Calculated properties

## CsCoUS3 [Cmcm, no. 63]
r2SCAN+rVV10 results
Co 3d partial density of states at the Fermi level per eV per Co atom: 0.17
U 6d partial density of states at the Fermi level per eV per U atom: 0.12
U 5f partial density of states at the Fermi level per eV per U atom: 1.10
S 3p partial density of states at the Fermi level per eV per S atom: 0.042

## Ca4Ag [I-42d, no. 122]
r2SCAN meta-GGA results
Ca 3d partial density of states at the Fermi level per eV per Ca atom: 0.60
Ag 4d partial density of states at the Fermi level per eV per Ag atom: 0.022

## calcium nickel nitride [P4_2/mmc, no. 131]
r2SCAN meta-GGA results
Ca 3d partial density of states at the Fermi level per eV per Ca atom: 0.014
Ni 3d partial density of states at the Fermi level per eV per Ni atom: 0.076
N 2p partial density of states at the Fermi level per eV per N atom: 0.048

## Li9SrCd3 [C2/m]
r2SCAN meta-GGA results
Sr 4d partial density of states at the Fermi level per eV per Sr atom: 0.85
Cd 4d partial density of states at the Fermi level per eV per Cd atom: 0.006

## BiU2O2 [I4/mmm, no. 139]
r2SCAN meta-GGA results
Bi 6s partial density of states at the Fermi level per eV per Bi atom: 0.033
Bi 6p partial density of states at the Fermi level per eV per Bi atom: 0.28
U 6d partial density of states at the Fermi level per eV per U atom: 0.12
U 5f partial density of states at the Fermi level per eV per U atom: 1.33
O 2p partial density of states at the Fermi level per eV per O atom: 0.067

## Sr3Ag [P4/mmm, no. 123]
r2SCAN meta-GGA results
Sr 4d partial density of states at the Fermi level per eV per Sr atom: 0.52
Ag 4d partial density of states at the Fermi level per eV per Ag atom: 0.022

## V7Si [I4/mmm]
r2SCAN meta-GGA results
Si 3p partial density of states at the Fermi level per eV per Si atom: 0.22

## RbCe2Se6 [Immm, no. 71]
r2SCAN+rVV10 results
Ce 5d partial density of states at the Fermi level per eV per Ce atom: 0.037
Ce 4f partial density of states at the Fermi level per eV per Ce atom: 3.03
Se 4p partial density of states at the Fermi level per eV per Se atom: 0.027